First-principles data

1. Ti$_{3}$CuP$_{2}$ (Pmc2$_{1}$): r2SCAN meta-GGA (remark: the magnetic order is undecided) site magnetic moment (max.) 0.24 μ_B, net magnetization 0.00 T, unsigned degree of spin polarisation at E$_{F}$ 0.0 %, magnetic energy difference ΔE = E$_{other}$ − E$_{FM}$ (lowest-energy other order) -2 meV per magnetic atom
2. triclinic CoSeO3·H2O (P-1): r2SCAN+U site magnetic moment (max.) 2.55 μ_B, net magnetization 0.00 T, magnetic energy difference ΔE = E$_{other}$ − E$_{FM}$ (lowest-energy other order) -4 meV per magnetic atom
3. NaRa$_{2}$OsO$_{6}$ (P$\bar{3}$m1): r2SCAN meta-GGA (remark: the magnetic order is undecided) net magnetization 0.1 μB per atom
4. LaGeSi (Cmcm): GGA-PBE density ρ 5.46 g cm⁻³, energy above the convex hull of competing phases 141 meV atom⁻¹, energy of cohesion 4.71 eV atom⁻¹, density of states at the Fermi level 0.65 per eV per atom
5. YMnCo (Imma): r2SCAN meta-GGA formation energy per atom -0.1 eV atom⁻¹
6. LaMoO$_{3}$ (Pnma), transition: Néel: r2SCAN+U fit to orders molecular-field Néel point (fit to ordered spin states) 364 K, Curie–Weiss temperature Θ$_{CW}$ from exchange parameters fitted to magnetic orderings -378 K, magnon band width W$_{mag}$ (fit to spin configurations) 64 meV, spin-wave speed c from a spin model fitted to the energies of magnetic orderings 23.5 km/s
7. cubic Rb2NiVCl6 (Fm-3m, No. 225): r2SCAN+rVV10 density ρ 3.50 g cm⁻³, energy above the convex hull of competing phases 58 meV atom⁻¹, energy of cohesion 3.72 eV atom⁻¹
8. VMnP (Pnma): PBE, unrelaxed PBE average altermagnetic splitting 0.057 eV, maximal altermagnetic spin-splitting energy at the GGA-PBE level 0.33 eV, PBE current spin polarization along the optimal direction 19 %, maximum site-resolved magnetic moment calculated with PBE 1.52 μ_B
9. Ba$_{2}$TcO$_{4}$ (Pbam): HSE06 hybrid DFT site magnetic moment (max.) 1.75 μ_B, net magnetization 0.00 T, magnetic energy difference ΔE = E$_{other}$ − E$_{FM}$ (lowest-energy other order) -8 meV per magnetic atom
10. ReO3-type uranic oxide: r2SCAN+U density ρ 6.68 g cm⁻³, energy above the convex hull of competing phases 19 meV atom⁻¹; vs observed: density 6.67 g/cm³ (δ, X-ray)
11. YAc2GaO6 (R-3): HSE06 hybrid DFT computed minimum vertical gap between the valence and conduction bands 6.12 eV, density ρ 8.41 g cm⁻³
12. Rb$_{2}$ThO$_{2}$Cl$_{2}$ (I4/mmm): HSE06 hybrid DFT mean atomic volume 25 Å³ per atom